Ta2NbS6 (P-31m), on the lattice of Ta2CrS6 by PBEsol+DMFT → largest screened d-shell local moment in the paramagnetic phase 0.196 Bohr magnetons, largest instantaneous d-shell magnetic moment 1.690 Bohr magnetons, quasiparticle mass renormalization 1.065
ScHf2VC4 (P2/m) by PBEsol+DMFT → largest screened d-shell local moment in the paramagnetic phase 0.088 Bohr magnetons, largest instantaneous d-shell magnetic moment 1.700 Bohr magnetons, quasiparticle mass renormalization 1.052
Ti2FeAuCo2Al2 (P-4m2) by PBEsol+DMFT → largest screened d-shell local moment in the paramagnetic phase 0.718 Bohr magnetons, largest instantaneous d-shell magnetic moment 1.681 Bohr magnetons, quasiparticle mass renormalization 1.876
Ta4FeP (P4/mcc), +2.4% biaxial strain in the (001) plane, other dimensions held by PBEsol+DMFT → largest screened d-shell local moment in the paramagnetic phase 0.276 Bohr magnetons, largest instantaneous d-shell magnetic moment 1.760 Bohr magnetons, quasiparticle mass renormalization 1.099
ZrCrP (Pnma) by PBEsol+DMFT → largest screened d-shell local moment in the paramagnetic phase 1.460 Bohr magnetons, largest instantaneous d-shell magnetic moment 2.459 Bohr magnetons, quasiparticle mass renormalization 2.684
Ti2CrIr2NiGa2 (P-4m2) by PBEsol+DMFT → largest screened d-shell local moment in the paramagnetic phase 1.498 Bohr magnetons, largest instantaneous d-shell magnetic moment 2.420 Bohr magnetons, quasiparticle mass renormalization 2.172
Sr3MgFe2O9 (P-3m1) by PBEsol+DMFT → largest screened d-shell local moment in the paramagnetic phase 2.867 Bohr magnetons, largest instantaneous d-shell magnetic moment 3.135 Bohr magnetons
Ta7Pd6 (R-3m) by PBEsol+DMFT → largest screened d-shell local moment in the paramagnetic phase 0.026 Bohr magnetons, largest instantaneous d-shell magnetic moment 0.839 Bohr magnetons, quasiparticle mass renormalization 1.012
V3MnGa2C2 (P-6m2) by PBEsol+DMFT → largest screened d-shell local moment in the paramagnetic phase 1.654 Bohr magnetons, largest instantaneous d-shell magnetic moment 2.477 Bohr magnetons
TiSn3S7Se (R3m), -2% uniaxial strain along [0001] by PBEsol+DMFT → largest screened d-shell local moment in the paramagnetic phase 0.000 Bohr magnetons, largest instantaneous d-shell magnetic moment 1.397 Bohr magnetons
Fe3CoMn2 (C2/m), +1.6% biaxial strain in the (001) plane, other dimensions held by PBEsol+DMFT → largest screened d-shell local moment in the paramagnetic phase 1.148 Bohr magnetons, largest instantaneous d-shell magnetic moment 2.373 Bohr magnetons, quasiparticle mass renormalization 2.220
Ti4MoSe8 (C2/m) by PBEsol+DMFT → largest screened d-shell local moment in the paramagnetic phase 1.386 Bohr magnetons, largest instantaneous d-shell magnetic moment 2.113 Bohr magnetons
MnFeCo4Ga2 (R3m), R3m order with 50% unlike pairs by PBEsol+DMFT → largest screened d-shell local moment in the paramagnetic phase 3.378 Bohr magnetons, largest instantaneous d-shell magnetic moment 3.573 Bohr magnetons
MnCo3Ga2 (P-3m1), at 3 GPa by PBEsol+DMFT → largest screened d-shell local moment in the paramagnetic phase 3.334 Bohr magnetons, largest instantaneous d-shell magnetic moment 3.534 Bohr magnetons
beta-BiFeO3 (Pnma), at 4 GPa by PBEsol+DMFT (remark: not the ground state) → largest screened d-shell local moment in the paramagnetic phase 4.683 Bohr magnetons, largest instantaneous d-shell magnetic moment 4.712 Bohr magnetons
ScHf2Fe9 (R-3m), -4.5% uniaxial strain along [0001], other dimensions held by PBEsol+DMFT → largest screened d-shell local moment in the paramagnetic phase 1.019 Bohr magnetons, largest instantaneous d-shell magnetic moment 1.993 Bohr magnetons, quasiparticle mass renormalization 2.068
MoVTe4 (P-3m1), -2% biaxial strain in the (0001) plane by PBEsol+DMFT → largest screened d-shell local moment in the paramagnetic phase 0.759 Bohr magnetons, largest instantaneous d-shell magnetic moment 2.005 Bohr magnetons, quasiparticle mass renormalization 1.732
MoFe3B4 (Cc) by PBEsol+DMFT → largest screened d-shell local moment in the paramagnetic phase 1.081 Bohr magnetons, largest instantaneous d-shell magnetic moment 1.992 Bohr magnetons, quasiparticle mass renormalization 2.237
Fe4Pt4Ni (I4/mmm), at 16 GPa by PBEsol+DMFT → largest screened d-shell local moment in the paramagnetic phase 2.070 Bohr magnetons, largest instantaneous d-shell magnetic moment 2.531 Bohr magnetons
TiMo2TaSi4 (Pmm2) by PBEsol+DMFT → largest screened d-shell local moment in the paramagnetic phase 0.087 Bohr magnetons, largest instantaneous d-shell magnetic moment 1.725 Bohr magnetons, quasiparticle mass renormalization 1.085
Ca2FeBiO6 (C2/m) by PBEsol+DMFT (remark: not the ground state) → largest screened d-shell local moment in the paramagnetic phase 4.594 Bohr magnetons, largest instantaneous d-shell magnetic moment 4.636 Bohr magnetons
Ru4Co2PtNi (Amm2) by PBEsol+DMFT → largest screened d-shell local moment in the paramagnetic phase 0.784 Bohr magnetons, largest instantaneous d-shell magnetic moment 1.650 Bohr magnetons, quasiparticle mass renormalization 1.693
CdMnO3 (I4/mcm), on the lattice of CdTiO3 by PBEsol+DMFT → largest screened d-shell local moment in the paramagnetic phase 2.997 Bohr magnetons, largest instantaneous d-shell magnetic moment 3.197 Bohr magnetons
CsMnFeO6 (P-31c) by PBEsol+DMFT (remark: not the ground state) → largest screened d-shell local moment in the paramagnetic phase 2.369 Bohr magnetons, largest instantaneous d-shell magnetic moment 2.786 Bohr magnetons